| Compound | Symmetry | System | Theory | Remark | Result |
|---|---|---|---|---|---|
| hexagonal Ag2Sr2PSb | P-6m2 | - | AM05 | - | density of states within about 0.2 eV of the Fermi level 0.050 states/eV per atom |
| Mn2CoGe | P4/mmm | -3% biaxial strain in the (001) plane | DFT-PBEsol | - | density of states within about 0.2 eV of the Fermi level 1.016 states/eV per atom; mean Fermi velocity 2.235 10⁵ m/s; spin polarisation near the Fermi level -5.90 %; largest spin moment on one atom 2.045 μB; magnetocrystalline anisotropy per volume (positive for an easy axis) 0.359 MJ/m³; orbital moment of the most magnetic element 0.017 μB |
| tetragonal InNi4Ce2Si3 | P-4m2 | - | DFT-PBEsol | - | density of states within about 0.2 eV of the Fermi level 1.046 states/eV per atom |
| orthorhombic ordered Sn0.4Ge0.3Si0.3 | Imm2 | - | DFT (LDA) | - | density of states within about 0.2 eV of the Fermi level 0.038 states/eV per atom |
| L10 IrTi | - | +1.8% [001]/[100] shear strain | DFT-r2SCAN | - | density of states within about 0.2 eV of the Fermi level 0.880 states/eV per atom; mean Fermi velocity 4.506 10⁵ m/s; energy relative to the unstrained cell 1.205 meV/atom; shear stress 1.452 GPa |
| trigonal Ag3Pt4Ir | P3m1 | (0001) plane strained biaxially by +0.5% | DFT-PBEsol | - | density of states within about 0.2 eV of the Fermi level 1.247 states/eV per atom; spin polarisation near the Fermi level 0.99 %; energy relative to the unstrained cell 0.929 meV/atom; mean in-plane stress, positive in tension 1.832 GPa |
| trigonal Ni2RhIr7 | P3m1 | under uniaxial strain of +1.5% in the [0001] direction | DFT-HSE06 | doubtful: the average over energy may be far from the value at the Fermi level itself, and can even change the other way | density of states within about 0.2 eV of the Fermi level 0.882 states/eV per atom |
| cubic PbO2 | Fm-3m | at a pressure of 3 GPa | DFT (LDA) | - | density of states within about 0.2 eV of the Fermi level 0.220 states/eV per atom; mean Fermi velocity 2.275 10⁵ m/s |